First-principles data

Within LAK + Boltzmann transport with a constant mean free path, Re4YSi2 (space group P42/mnm) (geometry optimized at the r²SCAN level) (remark: not checked against measurements) is found to have a [ρ(B) − ρ(0)]/ρ(0) (orbital, B ⊥ J, mean of three axes, Bλ = 100 T nm) of 1.4 %, a [ρ(B) − ρ(0)]/ρ(0) (orbital, B ⊥ J, mean of three axes, Bλ = 1000 T nm) of 48 %, a longitudinal orbital MR (three-axis average, field × mean free path = 100 T nm) of 0.68 % and a longitudinal orbital MR (three-axis average, field × mean free path = 1000 T nm) of 18 %.

Within r2SCAN+SOC + Boltzmann transport with a constant mean free path, OsNb2B2 (space group P4/mnc) (geometry optimized at the r²SCAN level) (remark: not checked against measurements) is found to have a [ρ(B) − ρ(0)]/ρ(0) (orbital, B ⊥ J, mean of three axes, Bλ = 100 T nm) of 3.2 %, a [ρ(B) − ρ(0)]/ρ(0) (orbital, B ⊥ J, mean of three axes, Bλ = 1000 T nm) of 86 %, a longitudinal orbital MR (three-axis average, field × mean free path = 100 T nm) of 1.4 % and a longitudinal orbital MR (three-axis average, field × mean free path = 1000 T nm) of 21 %.

Within r2SCAN+SOC + Boltzmann transport with a constant mean free path, ReHfSi (space group P-62m) (geometry optimized at the r²SCAN level) (remark: not checked against measurements) is found to have a [ρ(B) − ρ(0)]/ρ(0) (orbital, B ⊥ J, mean of three axes, Bλ = 100 T nm) of 1.7 %, a [ρ(B) − ρ(0)]/ρ(0) (orbital, B ⊥ J, mean of three axes, Bλ = 1000 T nm) of 45 %, a longitudinal orbital MR (three-axis average, field × mean free path = 100 T nm) of 0.83 % and a longitudinal orbital MR (three-axis average, field × mean free path = 1000 T nm) of 16 %.

Within r2SCAN+SOC + Boltzmann transport with a constant mean free path, AgAuTe4 (space group P2/c) (r2SCAN structure, axes b < a < c) (remark: not checked against measurements; without dispersion, so weakly bound layers or chains may lie too far apart; its Fermi surface is small, so slight doping could change this greatly; it has a gap, or nearly one, in some functional, so may be no metal) is found to have a [ρ(B) − ρ(0)]/ρ(0) (orbital, B ⊥ J, mean of three axes, Bλ = 100 T nm) of 7.0 %, a [ρ(B) − ρ(0)]/ρ(0) (orbital, B ⊥ J, mean of three axes, Bλ = 1000 T nm) of 390 %, a longitudinal orbital MR (three-axis average, field × mean free path = 100 T nm) of 1.4 % and a longitudinal orbital MR (three-axis average, field × mean free path = 1000 T nm) of 12 %.

Within HSE06 + Boltzmann transport with a constant mean free path, CuLi2As (space group P63/mmc) (geometry optimized at the r²SCAN level) (remark: not checked against measurements) is found to have a [ρ(B) − ρ(0)]/ρ(0) (orbital, B ⊥ J, mean of three axes, Bλ = 100 T nm) of 4.4 %, a [ρ(B) − ρ(0)]/ρ(0) (orbital, B ⊥ J, mean of three axes, Bλ = 1000 T nm) of 110 %, a longitudinal orbital MR (three-axis average, field × mean free path = 100 T nm) of 0.24 % and a longitudinal orbital MR (three-axis average, field × mean free path = 1000 T nm) of 3.7 %.

Within r2SCAN + Boltzmann transport with a constant mean free path, MoHfGe (space group Pnma) (r²SCAN geometry, b < a < c setting) (remark: not checked against measurements) is found to have a [ρ(B) − ρ(0)]/ρ(0) (orbital, B ⊥ J, mean of three axes, Bλ = 100 T nm) of 2.7 %, a [ρ(B) − ρ(0)]/ρ(0) (orbital, B ⊥ J, mean of three axes, Bλ = 1000 T nm) of 73 %, a longitudinal orbital MR (three-axis average, field × mean free path = 100 T nm) of 1.1 % and a longitudinal orbital MR (three-axis average, field × mean free path = 1000 T nm) of 22 %.

PbCdCa (space group P-62m) (geometry optimized at the r²SCAN level) was studied in LAK + Boltzmann transport with a constant mean free path (remark: not checked against measurements), where its [ρ(B) − ρ(0)]/ρ(0) (orbital, B ⊥ J, mean of three axes, Bλ = 100 T nm) equals 2.6 %, its [ρ(B) − ρ(0)]/ρ(0) (orbital, B ⊥ J, mean of three axes, Bλ = 1000 T nm) equals 110 %, its longitudinal orbital MR (three-axis average, field × mean free path = 100 T nm) equals 0.76 % and its longitudinal orbital MR (three-axis average, field × mean free path = 1000 T nm) equals 14 %.

Within PBEsol + Boltzmann transport with a constant mean free path, Ni2TiMg3 (space group Fd-3m) (geometry optimized at the r²SCAN level) (remark: not checked against measurements) is found to have a [ρ(B) − ρ(0)]/ρ(0) (orbital, B ⊥ J, mean of three axes, Bλ = 100 T nm) of 1.7 %, a [ρ(B) − ρ(0)]/ρ(0) (orbital, B ⊥ J, mean of three axes, Bλ = 1000 T nm) of 41 %, a longitudinal orbital MR (three-axis average, field × mean free path = 100 T nm) of 0.69 % and a longitudinal orbital MR (three-axis average, field × mean free path = 1000 T nm) of 18 %.

Within r2SCAN + Boltzmann transport with a constant mean free path, 1T-rhodium ditelluride (geometry optimized at the r²SCAN level) (remark: not checked against measurements; without dispersion, so weakly bound layers or chains may lie too far apart) is found to have a [ρ(B) − ρ(0)]/ρ(0) (orbital, B ⊥ J, mean of three axes, Bλ = 100 T nm) of 0.78 %, a [ρ(B) − ρ(0)]/ρ(0) (orbital, B ⊥ J, mean of three axes, Bλ = 1000 T nm) of 24 %, a longitudinal orbital MR (three-axis average, field × mean free path = 100 T nm) of 0.59 % and a longitudinal orbital MR (three-axis average, field × mean free path = 1000 T nm) of 24 %.

C14 Os2Y (space group P63/mmc) (geometry optimized at the r²SCAN level) was studied in PBEsol + Boltzmann transport with a constant mean free path (remark: not checked against measurements), where its [ρ(B) − ρ(0)]/ρ(0) (orbital, B ⊥ J, mean of three axes, Bλ = 100 T nm) equals 1.6 %, its [ρ(B) − ρ(0)]/ρ(0) (orbital, B ⊥ J, mean of three axes, Bλ = 1000 T nm) equals 48 %, its longitudinal orbital MR (three-axis average, field × mean free path = 100 T nm) equals 0.59 % and its longitudinal orbital MR (three-axis average, field × mean free path = 1000 T nm) equals 13 %.

PdLi2 (space group P6/mmm) (geometry optimized at the r²SCAN level) was studied in LAK + Boltzmann transport with a constant mean free path (remark: not checked against measurements; the lattice has imaginary phonons at 295 K in one or more functionals), where its [ρ(B) − ρ(0)]/ρ(0) (orbital, B ⊥ J, mean of three axes, Bλ = 100 T nm) equals 0.35 %, its [ρ(B) − ρ(0)]/ρ(0) (orbital, B ⊥ J, mean of three axes, Bλ = 1000 T nm) equals 17 %, its longitudinal orbital MR (three-axis average, field × mean free path = 100 T nm) equals 0.15 % and its longitudinal orbital MR (three-axis average, field × mean free path = 1000 T nm) equals 6.8 %.

Within HSE06 + Boltzmann transport with a constant mean free path, beta-Bi2Pd (geometry optimized at the r²SCAN level) (remark: not checked against measurements; without dispersion, so weakly bound layers or chains may lie too far apart; the lattice has imaginary phonons at 295 K in one or more functionals) is found to have a [ρ(B) − ρ(0)]/ρ(0) (orbital, B ⊥ J, mean of three axes, Bλ = 100 T nm) of 1.2 %, a [ρ(B) − ρ(0)]/ρ(0) (orbital, B ⊥ J, mean of three axes, Bλ = 1000 T nm) of 41 %, a longitudinal orbital MR (three-axis average, field × mean free path = 100 T nm) of 0.63 % and a longitudinal orbital MR (three-axis average, field × mean free path = 1000 T nm) of 19 %.

Within r2SCAN + Boltzmann transport with a constant mean free path, GaPdSc (space group Pnma) (r²SCAN geometry, b < a < c setting) (remark: not checked against measurements) is found to have a [ρ(B) − ρ(0)]/ρ(0) (orbital, B ⊥ J, mean of three axes, Bλ = 100 T nm) of 2.3 %, a [ρ(B) − ρ(0)]/ρ(0) (orbital, B ⊥ J, mean of three axes, Bλ = 1000 T nm) of 50 %, a longitudinal orbital MR (three-axis average, field × mean free path = 100 T nm) of 1.0 % and a longitudinal orbital MR (three-axis average, field × mean free path = 1000 T nm) of 17 %.

PbAu5K3 (space group Imma) (geometry optimized at the r²SCAN level, axis convention a < c < b) was studied in r2SCAN + Boltzmann transport with a constant mean free path (remark: not checked against measurements), where its [ρ(B) − ρ(0)]/ρ(0) (orbital, B ⊥ J, mean of three axes, Bλ = 100 T nm) equals 4.3 %, its [ρ(B) − ρ(0)]/ρ(0) (orbital, B ⊥ J, mean of three axes, Bλ = 1000 T nm) equals 99 %, its longitudinal orbital MR (three-axis average, field × mean free path = 100 T nm) equals 2.6 % and its longitudinal orbital MR (three-axis average, field × mean free path = 1000 T nm) equals 40 %.

Within r2SCAN + Boltzmann transport with a constant mean free path, Au3Hf (space group Pmmn) (geometry optimized at the r²SCAN level, axis convention a < c < b) (remark: not checked against measurements) is found to have a [ρ(B) − ρ(0)]/ρ(0) (orbital, B ⊥ J, mean of three axes, Bλ = 100 T nm) of 1.8 %, a [ρ(B) − ρ(0)]/ρ(0) (orbital, B ⊥ J, mean of three axes, Bλ = 1000 T nm) of 38 %, a longitudinal orbital MR (three-axis average, field × mean free path = 100 T nm) of 0.87 % and a longitudinal orbital MR (three-axis average, field × mean free path = 1000 T nm) of 14 %.

Sc2Ni (space group Fd-3m) (r2SCAN structure) was studied in PBEsol + Boltzmann transport with a constant mean free path (remark: not checked against measurements), where its [ρ(B) − ρ(0)]/ρ(0) (orbital, B ⊥ J, mean of three axes, Bλ = 100 T nm) equals 2.7 %, its [ρ(B) − ρ(0)]/ρ(0) (orbital, B ⊥ J, mean of three axes, Bλ = 1000 T nm) equals 57 %, its longitudinal orbital MR (three-axis average, field × mean free path = 100 T nm) equals 1.2 % and its longitudinal orbital MR (three-axis average, field × mean free path = 1000 T nm) equals 16 %.

AlZr2 (space group I4/mcm) (geometry optimized at the r²SCAN level) was studied in HSE06 + Boltzmann transport with a constant mean free path (remark: not checked against measurements), where its [ρ(B) − ρ(0)]/ρ(0) (orbital, B ⊥ J, mean of three axes, Bλ = 100 T nm) equals 2.9 %, its [ρ(B) − ρ(0)]/ρ(0) (orbital, B ⊥ J, mean of three axes, Bλ = 1000 T nm) equals 53 %, its longitudinal orbital MR (three-axis average, field × mean free path = 100 T nm) equals 1.5 % and its longitudinal orbital MR (three-axis average, field × mean free path = 1000 T nm) equals 20 %.

LuCuSb2 (space group P4/nmm) (r2SCAN structure) was studied in r2SCAN+SOC + Boltzmann transport with a constant mean free path (remark: not checked against measurements), where its [ρ(B) − ρ(0)]/ρ(0) (orbital, B ⊥ J, mean of three axes, Bλ = 100 T nm) equals 2.2 %, its [ρ(B) − ρ(0)]/ρ(0) (orbital, B ⊥ J, mean of three axes, Bλ = 1000 T nm) equals 56 %, its longitudinal orbital MR (three-axis average, field × mean free path = 100 T nm) equals 1.3 % and its longitudinal orbital MR (three-axis average, field × mean free path = 1000 T nm) equals 28 %.

Sn4Ir (space group Ccce) (after r2SCAN structural relaxation, unit cell with c < a < b) was studied in r2SCAN+SOC + Boltzmann transport with a constant mean free path (remark: not checked against measurements), where its [ρ(B) − ρ(0)]/ρ(0) (orbital, B ⊥ J, mean of three axes, Bλ = 100 T nm) equals 2.2 %, its [ρ(B) − ρ(0)]/ρ(0) (orbital, B ⊥ J, mean of three axes, Bλ = 1000 T nm) equals 58 %, its longitudinal orbital MR (three-axis average, field × mean free path = 100 T nm) equals 1.1 % and its longitudinal orbital MR (three-axis average, field × mean free path = 1000 T nm) equals 23 %.

Pb3Lu5 (space group P63/mcm) (geometry optimized at the r²SCAN level) was studied in r2SCAN+SOC + Boltzmann transport with a constant mean free path (remark: not checked against measurements), where its [ρ(B) − ρ(0)]/ρ(0) (orbital, B ⊥ J, mean of three axes, Bλ = 100 T nm) equals 2.2 %, its [ρ(B) − ρ(0)]/ρ(0) (orbital, B ⊥ J, mean of three axes, Bλ = 1000 T nm) equals 56 %, its longitudinal orbital MR (three-axis average, field × mean free path = 100 T nm) equals 1.0 % and its longitudinal orbital MR (three-axis average, field × mean free path = 1000 T nm) equals 21 %.

Within HSE06 + Boltzmann transport with a constant mean free path, Lu4Rh7Ge6 (space group Im-3m) (r2SCAN structure) (remark: not checked against measurements) is found to have a [ρ(B) − ρ(0)]/ρ(0) (orbital, B ⊥ J, mean of three axes, Bλ = 100 T nm) of 2.3 %, a [ρ(B) − ρ(0)]/ρ(0) (orbital, B ⊥ J, mean of three axes, Bλ = 1000 T nm) of 51 %, a longitudinal orbital MR (three-axis average, field × mean free path = 100 T nm) of 1.2 % and a longitudinal orbital MR (three-axis average, field × mean free path = 1000 T nm) of 19 %.

Within LAK + Boltzmann transport with a constant mean free path, D024 Pt3Ti (space group P63/mmc) (geometry optimized at the r²SCAN level) (remark: not checked against measurements) is found to have a [ρ(B) − ρ(0)]/ρ(0) (orbital, B ⊥ J, mean of three axes, Bλ = 100 T nm) of 3.2 %, a [ρ(B) − ρ(0)]/ρ(0) (orbital, B ⊥ J, mean of three axes, Bλ = 1000 T nm) of 93 %, a longitudinal orbital MR (three-axis average, field × mean free path = 100 T nm) of 0.74 % and a longitudinal orbital MR (three-axis average, field × mean free path = 1000 T nm) of 9.8 %.

Zn11Sr (space group I41/amd) (geometry optimized at the r²SCAN level) was studied in HSE06 + Boltzmann transport with a constant mean free path (remark: not checked against measurements), where its [ρ(B) − ρ(0)]/ρ(0) (orbital, B ⊥ J, mean of three axes, Bλ = 100 T nm) equals 3.3 %, its [ρ(B) − ρ(0)]/ρ(0) (orbital, B ⊥ J, mean of three axes, Bλ = 1000 T nm) equals 61 %, its longitudinal orbital MR (three-axis average, field × mean free path = 100 T nm) equals 1.6 % and its longitudinal orbital MR (three-axis average, field × mean free path = 1000 T nm) equals 18 %.

B2 RhTi (geometry optimized at the r²SCAN level) was studied in HSE06 + Boltzmann transport with a constant mean free path (remark: not checked against measurements; the lattice has imaginary phonons at 295 K in one or more functionals), where its [ρ(B) − ρ(0)]/ρ(0) (orbital, B ⊥ J, mean of three axes, Bλ = 100 T nm) equals 0.93 %, its [ρ(B) − ρ(0)]/ρ(0) (orbital, B ⊥ J, mean of three axes, Bλ = 1000 T nm) equals 23 %, its longitudinal orbital MR (three-axis average, field × mean free path = 100 T nm) equals 0.36 % and its longitudinal orbital MR (three-axis average, field × mean free path = 1000 T nm) equals 9.2 %.

CrB-type YGe (after r2SCAN structural relaxation, unit cell with c < a < b) was studied in r2SCAN + Boltzmann transport with a constant mean free path (remark: not checked against measurements), where its [ρ(B) − ρ(0)]/ρ(0) (orbital, B ⊥ J, mean of three axes, Bλ = 100 T nm) equals 0.75 %, its [ρ(B) − ρ(0)]/ρ(0) (orbital, B ⊥ J, mean of three axes, Bλ = 1000 T nm) equals 30 %, its longitudinal orbital MR (three-axis average, field × mean free path = 100 T nm) equals 0.42 % and its longitudinal orbital MR (three-axis average, field × mean free path = 1000 T nm) equals 18 %.

In2IrBa (space group Cmcm) (geometry optimized at the r²SCAN level, axis convention a < c < b) was studied in PBEsol + Boltzmann transport with a constant mean free path (remark: not checked against measurements), where its [ρ(B) − ρ(0)]/ρ(0) (orbital, B ⊥ J, mean of three axes, Bλ = 100 T nm) equals 2.9 %, its [ρ(B) − ρ(0)]/ρ(0) (orbital, B ⊥ J, mean of three axes, Bλ = 1000 T nm) equals 64 %, its longitudinal orbital MR (three-axis average, field × mean free path = 100 T nm) equals 1.2 % and its longitudinal orbital MR (three-axis average, field × mean free path = 1000 T nm) equals 21 %.

TlMg2Li (space group Fm-3m) (geometry optimized at the r²SCAN level) was studied in r2SCAN + Boltzmann transport with a constant mean free path (remark: not checked against measurements; the lattice has imaginary phonons at 295 K in one or more functionals), where its [ρ(B) − ρ(0)]/ρ(0) (orbital, B ⊥ J, mean of three axes, Bλ = 100 T nm) equals 2.6 %, its [ρ(B) − ρ(0)]/ρ(0) (orbital, B ⊥ J, mean of three axes, Bλ = 1000 T nm) equals 79 %, its longitudinal orbital MR (three-axis average, field × mean free path = 100 T nm) equals 1.7 % and its longitudinal orbital MR (three-axis average, field × mean free path = 1000 T nm) equals 34 %.

Within HSE06 + Boltzmann transport with a constant mean free path, Mg3Hg (space group P63/mmc) (r2SCAN structure) (remark: not checked against measurements) is found to have a [ρ(B) − ρ(0)]/ρ(0) (orbital, B ⊥ J, mean of three axes, Bλ = 100 T nm) of 1.8 %, a [ρ(B) − ρ(0)]/ρ(0) (orbital, B ⊥ J, mean of three axes, Bλ = 1000 T nm) of 57 %, a longitudinal orbital MR (three-axis average, field × mean free path = 100 T nm) of 0.55 % and a longitudinal orbital MR (three-axis average, field × mean free path = 1000 T nm) of 11 %.

Within HSE06 + Boltzmann transport with a constant mean free path, Zn17Y2 (space group R-3m) (geometry optimized at the r²SCAN level) (remark: not checked against measurements) is found to have a [ρ(B) − ρ(0)]/ρ(0) (orbital, B ⊥ J, mean of three axes, Bλ = 100 T nm) of 4.4 %, a [ρ(B) − ρ(0)]/ρ(0) (orbital, B ⊥ J, mean of three axes, Bλ = 1000 T nm) of 96 %, a longitudinal orbital MR (three-axis average, field × mean free path = 100 T nm) of 2.4 % and a longitudinal orbital MR (three-axis average, field × mean free path = 1000 T nm) of 31 %.

RuScP (space group P-62m) (geometry optimized at the r²SCAN level) was studied in r2SCAN + Boltzmann transport with a constant mean free path (remark: not checked against measurements), where its [ρ(B) − ρ(0)]/ρ(0) (orbital, B ⊥ J, mean of three axes, Bλ = 100 T nm) equals 0.45 %, its [ρ(B) − ρ(0)]/ρ(0) (orbital, B ⊥ J, mean of three axes, Bλ = 1000 T nm) equals 31 %, its longitudinal orbital MR (three-axis average, field × mean free path = 100 T nm) equals 0.32 % and its longitudinal orbital MR (three-axis average, field × mean free path = 1000 T nm) equals 17 %.

Ni2AuSn4 (space group R-3m) (r2SCAN structure) was studied in HSE06 + Boltzmann transport with a constant mean free path (remark: not checked against measurements), where its [ρ(B) − ρ(0)]/ρ(0) (orbital, B ⊥ J, mean of three axes, Bλ = 100 T nm) equals 1.8 %, its [ρ(B) − ρ(0)]/ρ(0) (orbital, B ⊥ J, mean of three axes, Bλ = 1000 T nm) equals 48 %, its longitudinal orbital MR (three-axis average, field × mean free path = 100 T nm) equals 1.1 % and its longitudinal orbital MR (three-axis average, field × mean free path = 1000 T nm) equals 27 %.

Within r2SCAN + Boltzmann transport with a constant mean free path, BaRh2B2 (space group I4/mmm) (r2SCAN structure) (remark: not checked against measurements) is found to have a [ρ(B) − ρ(0)]/ρ(0) (orbital, B ⊥ J, mean of three axes, Bλ = 100 T nm) of 2.4 %, a [ρ(B) − ρ(0)]/ρ(0) (orbital, B ⊥ J, mean of three axes, Bλ = 1000 T nm) of 67 %, a longitudinal orbital MR (three-axis average, field × mean free path = 100 T nm) of 0.79 % and a longitudinal orbital MR (three-axis average, field × mean free path = 1000 T nm) of 12 %.